Computed values

6H-perovskite Ba$_3$MgSb$_2$O$_9$ / DFT-r2SCAN / electron mass (in the ab plane) 0.45 m_e / electron mass (along c) 0.39 m_e
KLi$_3$Th$_2$Se$_6$ (#12) / r2SCAN+rVV10 / electron mass (along b) 0.56 m_e / electron mass (along c) 0.70 m_e / electron mass (normal to the bc plane) 16 m_e
SrCI (#12) / r2SCAN+rVV10 / electron mass (at 11° from the normal to the bc plane) 0.65 m_e / electron mass (along b) 0.90 m_e / electron mass (at 11° from c) 1.9 m_e
Cs$_3$VO(CO$_3$)(O$_2$)$_2$ (#8) / DFT-r2SCAN / electron mass (along b) 7.6 m_e / electron mass (at 13° from a) 10 m_e / electron mass (at 13° from the normal to the ab plane) 12 m_e
Li$_3$NiFe$_3$O$_8$ (#166) / r2SCAN+U / electron mass (in the ab plane) 1.0 m_e / electron mass (along c) 2.2 m_e
Ba$_6$Sc$_2$Ga$_4$O$_{15}$ (#13) / DFT-r2SCAN / electron mass (at 2° from the normal to the bc plane) 0.41 m_e / electron mass (along b) 0.65 m_e / electron mass (at 2° from c) 0.84 m_e
Ba$_2$CrHfO$_6$ (#139) / r2SCAN+U / electron mass (in the ab plane) 0.54 m_e
CaCuGe$_2$O$_6$ (#14) / DFT-r2SCAN / electron mass (along c) 19 m_e
Li$_2$In$_2$SiSe$_6$ (#9) / r2SCAN+rVV10 / electron mass (at 15° from [101]) 0.31 m_e / electron mass (across that direction) 0.38 m_e
Na$_2$TlNbS$_4$ (#42) / r2SCAN+rVV10 / electron mass (along c) 1.1 m_e / electron mass (along b) 1.2 m_e / electron mass (along a) 2.7 m_e
SnH$_2$I$_2$ (#12) / r2SCAN+rVV10 / electron mass (along b) 0.29 m_e / electron mass (at 12° from [101]) 0.51 m_e / electron mass (at 12° from [10−1]) 6.3 m_e
Tl$_2$BiScTe$_4$ (#10) / r2SCAN+rVV10 / electron mass (at 7° from [101]) 0.18 m_e / electron mass (along b) 0.28 m_e / electron mass (at 12° from [10−1]) 0.98 m_e
Ba$_2$OF$_2$ (#132) / DFT-r2SCAN / electron mass (in the ab plane) 0.72 m_e / electron mass (along c) 0.55 m_e
NaNp$_5$S$_8$ (#82) / DFT-r2SCAN / electron mass (in the ab plane) 5.5 m_e / electron mass (along c) 3.5 m_e
TlScSb$_2$O$_8$ (#65) / DFT-r2SCAN / electron mass (along c) 0.26 m_e / electron mass (along a) 0.29 m_e / electron mass (along b) 0.37 m_e
Na$_2$TlAg$_3$Cl$_6$ (#12) / r2SCAN+rVV10 / electron mass (along b) 0.63 m_e / electron mass (at 6° from the normal to the bc plane) 0.96 m_e / electron mass (at 6° from c) 2.6 m_e
LiYI$_4$ (#10) / r2SCAN+rVV10 / electron mass (along b) 0.37 m_e / electron mass (along [101]) 1.1 m_e / electron mass (along [10−1]) 27 m_e
C$_{40}$H$_{32}$N$_2$O$_2$ (#5) / r2SCAN+rVV10 / electron mass (at 4° from a) 4.8 m_e / electron mass (along b) 8.6 m_e / electron mass (at 4° from the normal to the ab plane) 30 m_e
TlAg$_2$VCl$_6$ (#1) / r2SCAN+U+rVV10 / electron mass (at 9° from [011]) 2.0 m_e / electron mass (at 5° from the normal to the bc plane) 5.6 m_e / electron mass (at 14° from [01−1]) 8.7 m_e
Cs$_4$SiS$_4$ (#137) / r2SCAN+rVV10 / electron mass (in the ab plane) 0.69 m_e / electron mass (along c) 0.62 m_e
Rb2CeAcS4 (P2/m) / r2SCAN+rVV10 / electron mass (along b) 7.1 m_e / electron mass (at 7° from a) 13 m_e / electron mass (at 7° from the normal to the ab plane) 46 m_e
K$_3$Mn$_2$Br$_3$Cl$_4$ (#71) / r2SCAN+U+rVV10 / electron mass (along b) 0.58 m_e / electron mass (along a) 0.67 m_e / electron mass (along c) 3.2 m_e
C$_2$H$_{12}$ClNNa$_2$O$_8$P$_2$ (#11) / r2SCAN+rVV10 / electron mass (at 3° from [10−1]) 0.88 m_e / electron mass (across that direction) 0.66 m_e
Fe$_3$CrV$_4$O$_{16}$ (#5) / r2SCAN+U / electron mass (along b) 6.7 m_e / electron mass (at 14° from [10−1]) 6.7 m_e
NaV$_2$AsO$_8$ (#12) / DFT-r2SCAN / electron mass (along b) 1.0 m_e / electron mass (at 3° from the normal to the bc plane) 9.0 m_e / electron mass (at 3° from c) 45 m_e
Na5CaBr7 (Cmcm) / r2SCAN+rVV10 / electron mass (along a) 0.50 m_e / electron mass (along b) 1.6 m_e / electron mass (along c) 8.9 m_e
K$_4$Au$_3$I (#166) / DFT-r2SCAN / electron mass (in the ab plane) 0.38 m_e / electron mass (along c) 0.56 m_e
Na$_3$Sc(BO$_3$)$_2$ (#14) / DFT-r2SCAN / electron mass (at 12° from c) 0.44 m_e / electron mass (along b) 0.82 m_e / electron mass (at 12° from the normal to the bc plane) 0.86 m_e
Ca2Ta2O7 (C2/m) / DFT-r2SCAN / electron mass (at 4° from the normal to the bc plane) 2.3 m_e / electron mass (at 4° from c) 8.3 m_e / electron mass (along b) 14 m_e
Ba3Sc2O6 (I4/mmm) / DFT-r2SCAN / electron mass (in the ab plane) 0.74 m_e
ordered Sr$_{0.5}$Ca$_{0.5}$Br$_2$ (#10) / r2SCAN+rVV10 / electron mass (along b) 0.56 m_e / electron mass (at 11° from c) 0.67 m_e / electron mass (at 11° from the normal to the bc plane) 0.85 m_e
ScSbO$_4$ (#15) / DFT-r2SCAN / electron mass (at 5° from c) 0.39 m_e / electron mass (along b) 0.46 m_e / electron mass (at 5° from the normal to the bc plane) 0.72 m_e